First-principles data

[r2SCAN] monoclinic ScOF in P21/c: holes' distance to the next band at their edge = 0.00 eV, electrons' least distance to the next band, among the states near their edge = 0.02 eV, holes' least distance to the next band, among the states near their edge = 0.00 eV, mean mass of the heavier carrier in r2SCAN = 3.41 mₑ, ratio of the heavier carrier's mean mass to the lighter one's in r2SCAN = 1.89
[r²SCAN+rVV10] tetragonal Li3CuCl4 in I4/mmm, no. 139: holes' distance to the next band at their edge = 0.54 eV, electrons' least distance to the next band, among the states near their edge = 2.44 eV, holes' least distance to the next band, among the states near their edge = 0.46 eV, distance from the electrons' edge to the other spin's = 0.00 eV, distance from the holes' edge to the other spin's = 0.00 eV
[r2SCAN] orthorhombic TlCuHfSe3 in Cmcm, no. 63: holes' distance to the next band at their edge = 0.33 eV, electrons' least distance to the next band, among the states near their edge = 0.00 eV, holes' least distance to the next band, among the states near their edge = 0.26 eV, distance from the electrons' edge to the other spin's = 0.00 eV, distance from the holes' edge to the other spin's = 0.00 eV, mean mass of the heavier carrier = 0.63 mₑ
[r2SCAN] monoclinic Zr2TiBr6 in Cm, no. 8: holes' distance to the next band at their edge = 0.00 eV, electrons' least distance to the next band, among the states near their edge = 0.08 eV, holes' least distance to the next band, among the states near their edge = 0.00 eV, mean mass of the heavier carrier in r2SCAN = 0.99 mₑ, contrast between the electrons' and the holes' directions in r2SCAN = 13.6
[r²SCAN+rVV10] LaHgI3Br2 in Pm: holes' distance to the next band at their edge = 0.09 eV, electrons' least distance to the next band, among the states near their edge = 0.39 eV, holes' least distance to the next band, among the states near their edge = 0.00 eV, distance from the electrons' edge to the other spin's = 0.00 eV, distance from the holes' edge to the other spin's = 0.00 eV, mean electron mass within the layers = 0.50 mₑ
[r2SCAN] triclinic ZrBrCl4 in P-1, no. 2: holes' distance to the next band at their edge = 0.05 eV, electrons' least distance to the next band, among the states near their edge = 0.32 eV, holes' least distance to the next band, among the states near their edge = 0.00 eV, limited density-of-states mass of the electrons in r2SCAN = 1.69 mₑ
[a calculation of effective masses (r²SCAN on HSE06's structure, without spin-orbit coupling)] hexagonal Rb4ZnSbCl3 in P6_3/mmc, no. 194: holes' distance to the next band at their edge = 0.00 eV, electrons' least distance to the next band, among the states near their edge = 0.00 eV, holes' least distance to the next band, among the states near their edge = 0.00 eV, distance from the electrons' edge to the other spin's = 0.00 eV, distance from the holes' edge to the other spin's = 0.00 eV, mean mass of the heavier carrier in r2SCAN = 0.43 mₑ
[r2SCAN] TeO3 in R-3c: holes' distance to the next band at their edge = 0.10 eV, least vertical distance from the electrons' band to the next, near its edge = 4.98 eV, holes' least distance to the next band, among the states near their edge = 0.00 eV, distance from the electrons' edge to the other spin's = 0.00 eV, distance from the holes' edge to the other spin's = 0.00 eV
[r2SCAN] tetragonal K3VO4 in I-42m, no. 121: holes' distance to the next band at their edge = 0.17 eV, electrons' least distance to the next band, among the states near their edge = 0.19 eV, holes' least distance to the next band, among the states near their edge = 0.00 eV
[r2SCAN] hexagonal WSeS in P-6m2, no. 187: holes' distance to the next band at their edge = 1.13 eV, electrons' least distance to the next band, among the states near their edge = 0.99 eV, holes' least distance to the next band, among the states near their edge = 0.47 eV, mean electron mass within the layers in r2SCAN = 0.31 mₑ
[r²SCAN+rVV10] rhombohedral BaSn2I6 in R-3m, no. 166: holes' distance to the next band at their edge = 0.32 eV, electrons' least distance to the next band, among the states near their edge = 0.08 eV, holes' least distance to the next band, among the states near their edge = 0.17 eV, mean mass of the heavier carrier = 1.57 mₑ, ratio of the heavier carrier's mean mass to the lighter one's = 3.61
[r²SCAN+rVV10] ThNBr in P4/nmm: holes' distance to the next band at their edge = 1.11 eV, electrons' least distance to the next band, among the states near their edge = 0.89 eV, holes' least distance to the next band, among the states near their edge = 0.51 eV, distance from the electrons' edge to the other spin's = 0.00 eV, distance from the holes' edge to the other spin's = 0.00 eV